DFT results

formula & symmetry & system & theory & remark & result \\
\hline
ZrTi$_2$Ru$_3$ & P4/mmm & - & r²SCAN & - & volume 15.4 Å3/atom \\
Na$_2$PbGeSe$_4$ & Cm & - & HSE06 & - & calculated smallest valence-to-conduction band gap at the same k-point 2.373 eV \\
Co$_4$RuWSi$_4$ & Cmmm & - & HSE06 & doubtful: the cell and its end members may not have kept one structure & excess enthalpy over a mechanical mixture of I4/mmm Co$_2$WSi$_2$ and I4/mmm Co$_2$RuSi$_2$ 21.98 meV atom⁻¹ \\
Cs2RbNi3H9 & R-3m & - & r2SCAN+rVV10 & - & E$_f$ -0.13 eV/atom \\
NaAcSeTe & R3m & - & PBEsol & - & E$_f$ -1.52 eV/atom \\
La$_2$Co$_5$NiCu$_4$ & Cmmm & - & HSE06 & doubtful: the average over energy may be far from the value at the Fermi level itself, and can even change the other way & electronic DOS in a window of about ±0.4 eV centered on the Fermi energy 0.289 states/eV per atom \\
K2Ca2I5Br & P1 & - & LDA & doubtful: it includes the strain energy of another functional's geometry & excess enthalpy over a mechanical mixture of R-3 KCaBr$_3$ and R-3 KCaI$_3$ 3.111 meV atom⁻¹ \\
VMo2CrO6 & R3 & at 4 GPa & PBEsol & - & electronic DOS in a window of about ±0.2 eV centered on the Fermi energy 0.441 states/eV per atom \\
CoNiGeSi$_3$ & R3m & -0.8% [0001] uniaxial strain & vdW-DF2 & - & volume 14.8 Å3/atom \\
Ga2SeTe2 & Cc & -1.5% biaxial strain in the (010) plane & MACE-MPA-0 (machine-learned potential) & - & elastic strain energy 2.280 meV atom⁻¹; avg. in-plane stress (+ = tension) -0.810 GPa \\
TaAlSi & P3$_2$12 & - & HSE06 & - & calculated E$_{gap}$ 0.00 eV \\
CeFeGe3 & I4mm & at 7.5 GPa & r²SCAN & - & volume 16.9 Å3/atom \\